{"formula": "α-quartz silicon(IV) oxide", "sg": "P3221", "case": "F_O–Hf_Si complex, net charge +1 e", "xc": "r2SCAN", "remark": "such values missed their lab check", "initial-state O 1s binding-energy shift from the perfect crystal (one atom 1.8 Å from the defect's centre) [eV]": 0.44, "initial-state O 1s binding-energy shift from the perfect crystal (one atom 1.9 Å from the defect's centre, the lower in value of 2 sorts there) [eV]": 0.53, "initial-state O 1s binding-energy shift from the perfect crystal (one atom 1.9 Å from the defect's centre, the higher in value of 2 sorts there) [eV]": 0.60, "initial-state Si 2p binding-energy shift from the perfect crystal (one atom 3.0 Å from the defect's centre) [eV]": 0.76, "initial-state Si 2p binding-energy shift from the perfect crystal (one atom 3.2 Å from the defect's centre) [eV]": 0.68, "initial-state Si 2p binding-energy shift from the perfect crystal (one atom 3.3 Å from the defect's centre) [eV]": 0.54}
{"formula": "corundum (aluminum(III) oxide)", "case": "C_i, net charge 0 e", "xc": "r2SCAN", "remark": "such values missed their lab check", "initial-state O 1s binding-energy shift from the perfect crystal (mean over 2 atoms 2.7 Å from the defect's centre, the higher in value of 2 sorts there) [eV]": 0.09, "initial-state O 1s binding-energy shift from the perfect crystal (one atom 2.8 Å from the defect's centre) [eV]": 0.08, "initial-state O 1s binding-energy shift from the perfect crystal (one atom 3.0 Å from the defect's centre) [eV]": -0.22, "initial-state O 1s binding-energy shift from the perfect crystal (one atom 4.0 Å from the defect's centre) [eV]": 0.23}
{"formula": "ordered Hf0.5Zr0.5O2", "sg": "Pc", "case": "Y_Zr, polar orthorhombic phase, alternating Hf/Zr (001) layers, charge state -1", "xc": "r2SCAN", "remark": "such values missed their lab check", "initial-state O 1s binding-energy shift from the perfect crystal (one atom 2.2 Å from the defect's centre, the lower in value of 2 sorts there) [eV]": -0.53, "initial-state O 1s binding-energy shift from the perfect crystal (one atom 2.2 Å from the defect's centre, the higher in value of 2 sorts there) [eV]": -0.40, "initial-state O 1s binding-energy shift from the perfect crystal (mean over 2 atoms 2.3 Å from the defect's centre, the lower in value of 2 sorts there) [eV]": -0.42, "initial-state O 1s binding-energy shift from the perfect crystal (mean over 2 atoms 2.3 Å from the defect's centre, the higher in value of 2 sorts there) [eV]": -0.34, "initial-state O 1s binding-energy shift from the perfect crystal (one atom 2.4 Å from the defect's centre) [eV]": -0.28, "initial-state O 1s binding-energy shift from the perfect crystal (one atom 3.1 Å from the defect's centre) [eV]": -0.11}
{"formula": "bixbyite diindium trioxide", "case": "O_i, net charge +2 e", "xc": "r2SCAN", "remark": "such values missed their lab check", "initial-state O 1s binding-energy shift from the perfect crystal (one atom 3.1 Å from the defect's centre) [eV]": 0.85, "initial-state O 1s binding-energy shift from the perfect crystal (one atom 3.4 Å from the defect's centre) [eV]": 0.70, "initial-state O 1s binding-energy shift from the perfect crystal (one atom 3.5 Å from the defect's centre) [eV]": 0.80, "initial-state O 1s binding-energy shift from the perfect crystal (one atom 3.6 Å from the defect's centre) [eV]": 0.91, "initial-state O 1s binding-energy shift from the perfect crystal (one atom 4.1 Å from the defect's centre) [eV]": 1.07}
{"formula": "indium gallium zinc oxide (InGaZnO4)", "sg": "P2/m", "case": "Al_Ga–Sn_Ga complex, row-ordered Ga/Zn, charge state +1", "xc": "r2SCAN", "remark": "such values missed their lab check", "initial-state O 1s binding-energy shift from the perfect crystal (one atom 3.3 Å from the defect's centre) [eV]": 0.03, "initial-state O 1s binding-energy shift from the perfect crystal (one atom 3.5 Å from the defect's centre) [eV]": 0.78}
{"formula": "m-hafnium(IV) oxide", "case": "Sc_Hf, net charge -1 e", "xc": "r2SCAN", "remark": "such values missed their lab check", "initial-state O 1s binding-energy shift from the perfect crystal (mean over 2 atoms 2.1 Å from the defect's centre) [eV]": -0.48, "initial-state O 1s binding-energy shift from the perfect crystal (mean over 3 atoms 2.2 Å from the defect's centre) [eV]": -0.44, "initial-state O 1s binding-energy shift from the perfect crystal (one atom 2.3 Å from the defect's centre, the lower in value of 2 sorts there) [eV]": -0.44, "initial-state O 1s binding-energy shift from the perfect crystal (one atom 2.3 Å from the defect's centre, the higher in value of 2 sorts there) [eV]": -0.36, "initial-state O 1s binding-energy shift from the perfect crystal (one atom 3.6 Å from the defect's centre) [eV]": -0.22}
{"formula": "monoclinic zirconium(IV) oxide", "case": "Cl_O–H_i complex, O site (3 × Zr, 2.05–2.16 Å), q = +2", "xc": "r2SCAN", "remark": "such values missed their lab check", "initial-state O 1s binding-energy shift from the perfect crystal (one atom 3.8 Å from the defect's centre, the lower in value of 2 sorts there) [eV]": 0.26, "initial-state O 1s binding-energy shift from the perfect crystal (one atom 3.8 Å from the defect's centre, the higher in value of 2 sorts there) [eV]": 0.57, "initial-state O 1s binding-energy shift from the perfect crystal (one atom 4.0 Å from the defect's centre) [eV]": 0.39, "initial-state O 1s binding-energy shift from the perfect crystal (one atom 4.1 Å from the defect's centre) [eV]": 0.13, "initial-state O 1s binding-energy shift from the perfect crystal (one atom 6.1 Å from the defect's centre) [eV]": 0.59}